First-principles data

ZrCrAs2 (P-3m1) by DFT-r2SCAN -> DOS at the Fermi level 0.38 per eV per atom
Co2NiPd8 (C2/m, No. 12) by DFT-r2SCAN -> DOS at the Fermi level 0.69 per eV per atom
Zr3GeC2 (P63/mmc) by DFT-r2SCAN -> DOS at the Fermi level 0.26 per eV per atom
Ba2ScAs2 (Ibam) by r2SCAN+rVV10 -> DOS at the Fermi level 0.41 per eV per atom
Ba2InGa4Al3 (P-4m2, No. 115) by DFT-r2SCAN -> DOS at the Fermi level 0.22 per eV per atom
Sc2Mg2Cu2AuZn (P-4m2) by DFT-r2SCAN -> DOS at the Fermi level 0.54 per eV per atom
Y3IrAg (Fmmm, No. 69) by DFT-r2SCAN -> DOS at the Fermi level 0.65 per eV per atom
CrMnFe6 (R-3m, No. 166) by DFT-r2SCAN -> DOS at the Fermi level 0.78 per eV per atom